Computed values

Formula; Symmetry; Case; Theory; Result; experiment
hcp Ar; -; pressurized to 8 GPa; PBEsol+D3(BJ); calculated band gap 9.5 eV; Ar (fcc, Fm-3m) at ambient pressure: band gap 14.19 eV
Cs4LiI5; R-3m; -; HISS+SOC; calculated band gap 4.6 eV; -
H2As2ZrO6; No. 147; -; SevenNet-0+D3(BJ) (machine-learned potential); "G_VRH 22.07 GPa; Young's modulus (Voigt–Reuss–Hill average) 40.62 GPa; second-order elastic constant C11 62.38 GPa; second-order elastic constant C12 -20.81 GPa; second-order elastic constant C13 1.05 GPa; second-order elastic constant C33 22.01 GPa"; -
rock-salt ZnO; Fm-3m; +1.5% uniaxial strain along [001], other dimensions held; DFT (PBEsol); calculated direct gap E_g,dir 2.147 eV; unstrained ZnO (wurtzite, P63mc): band gap 3.2 eV
YScAl2N4; C2/m; +4.5% biaxial strain in the (001) plane, other dimensions held; r2SCAN meta-GGA; "strain energy E_s 62.42 meV per atom; mean in-plane stress (negative in compression) 18.87 GPa"; -
Al2SrTe4; No. 125; (110) biaxial strain, ε = -2%; HSE06 hybrid DFT; calculated direct gap E_g,dir 2.021 eV; -
AlB3N4; P-4m2; +3.6% biaxial strain in the (001) plane; B1WC; calculated direct gap E_g,dir 4.239 eV; -
Mg4S2SeTe; No. 38; -; DFT (PBEsol); "hole effective mass m_h* harmonically averaged over directions 0.499 mₑ; G_VRH 15.15 GPa; Young's modulus (Voigt–Reuss–Hill average) 41.13 GPa; Hill-averaged Poisson ratio 0.358; longitudinal wave velocity of the polycrystalline aggregate 4.812 km s⁻¹"; -